DFT results

crystal & space group & system & method & remark & result \\
\hline
diamond cubic Si & Fd-3m & Au on Si's site next to Bi on Si's site, charge +1, spin 3/2, about C3v symmetry, nucleus: Bi with 3 Si at 2.62 Å and 1 Au at 2.75 Å, part of the defect, 2.75 Å from the atom with the most spin & HSE06 hybrid DFT & the ground state is unsure; the isotropic part lacks core polarization & ²⁰⁹Bi hyperfine coupling, principal component smallest in absolute value 561 MHz; ²⁰⁹Bi hyperfine tensor eigenvalue middle in magnitude 561 MHz; ²⁰⁹Bi hyperfine coupling, principal component largest in absolute value 821 MHz \\
Mo & Im-3m & Sb on Mo's site at the ⟨100⟩ edge dislocation, Burgers vector ⟨100⟩, line along ⟨011⟩, glide plane (011), one defect per 8.9 Å of line & DFT (PBEsol) & - & distance between Sb and its closest neighboring atom in the bulk 2.77 angstrom; Löwdin charge of Sb in the bulk 0.05 e \\